DFT (r2SCAN) gives GaFeCu₂S₄ (P222₁) a maximum on-site magnetic moment of 3.41 μB, a saturation magnetization of 0.00 T and an energy change from FM to the most stable non-FM ordering of -259 meV per magnetic atom.
DFT (r2SCAN) predicts that Eu₃S₂F₄ (I4/mmm) has a maximum on-site magnetic moment of 6.40 μB, a saturation magnetization of 1.44 T, an absolute DOS spin polarization at EF of 100 % and an energy change from FM to the most stable non-FM ordering of 6 meV per magnetic atom.
DFT (r2SCAN) gives Ir₄U₃Ge₄ (Immm) a maximum on-site magnetic moment of 2.21 μB, a saturation magnetization of 0.00 T, an absolute DOS spin polarization at EF of 0.0 % and an energy change from FM to the most stable non-FM ordering of -30.8 meV per magnetic atom.
r²SCAN+U predicts that MnAl₂O₇B₂ (R3̄) has a maximum on-site magnetic moment of 4.34 μB, a saturation magnetization of 0.40 T and an energy change from FM to the most stable non-FM ordering of 0.0 meV per magnetic atom.